r²SCANh predicts that Br-site Se in Cs2SCl4Br2 in I4/mmm (1/8 substitution) (remark: doubtful: the run may have ended in a false, metastable or unconverged electronic or spin state) has a theoretical maximum bandgap in the neighbourhood of the Fermi energy of 1.862 eV and a theoretical energy of the lowest unoccupied state relative to the highest occupied state of 0.000 eV. HSE gives the (10-11) surface plane of Pt7Ag6 in R-3m (9.0 Å thick film) (remark: doubtful: it includes the strain energy of another functional's geometry) a specific surface energy of 1.2 J/m². PET-OMAD-S (machine-learned potential) gives SnGe4C in Cm a shear modulus (VRH average) of 39.90 GPa, a Hill-averaged Young's modulus of 102.3 GPa, a ν (Hill average) of 0.282, an empirically predicted hardness HV of 6.024 GPa, a longitudinal wave velocity of the polycrystalline aggregate of 4.763 km/s and a speed of sound (shear waves, polycrystal) of 2.623 km/s. GGA-PBEsol predicts that a (001) surface slab of Ti2MoGe2Si4 (approximately 13 Å thick, indexed in the unit cell of the ordered structure) has a theoretical bandgap energy of 0.0 eV. r²SCAN gives CuSbS in Pnma a cell volume per atom of 22 Å^3/atom. HSE predicts that a neutral Ga vacancy (site 3 of 3) in Sc2In3Ga3N8 in Cm (32-atom cell) (remark: doubtful: the cell, or its vacuum, may be too small for this result) has a theoretical maximum bandgap in the neighbourhood of the Fermi energy of 1.282 eV, a theoretical energy of the lowest unoccupied state relative to the highest occupied state of 1.282 eV, a total magnetic moment per cell of 1 μB and a maximum local spin moment of 0.647 μB. HSE gives the (10-10) surface plane of CoNi3 in R-3m (4.9 Å thick film) (remark: doubtful: the cells may be in different spin or electronic states, so their differences needn't come from the stated change) a work function φ of 4.2 eV. MACE-MPA-0 (machine-learned potential) gives a neutral Si self-interstitial in SnSi11 in P31m (Sn-rich limit, 36-atom supercell) a formation energy E_f of 2.2 eV. HSE03 gives the (1 0 0) surface plane of Sr2CuFeO3S in P4/nmm (5.8 Å thick film) (remark: doubtful: a reported test of magnetic order or of stability may not show what is said of it) a net magnetization of 0.6 μB/atom. r²SCAN gives C-site Ge in antiperovskite Ni3ZnC (1/8 substitution) a substitution energy of 1.4 eV. SevenNet-0 (machine-learned potential) gives CoNi5In2 in I4/mmm a shear modulus (VRH average) of 50.59 GPa, a Hill-averaged Young's modulus of 137.1 GPa, a frequency of the highest optical mode at Γ in the computed cell of 251.2 1/cm, a Ni3In–Co3In mixing energy (Pm-3m endmembers as reference) of 4.981 meV/atom, a ν (Hill average) of 0.355 and a longitudinal wave velocity of the polycrystalline aggregate of 4.931 km/s. LDA predicts that AgBiF4 in I41md has a theoretical maximum bandgap in the neighbourhood of the Fermi energy of 2.432 eV and a theoretical energy of the lowest unoccupied state relative to the highest occupied state of 2.432 eV.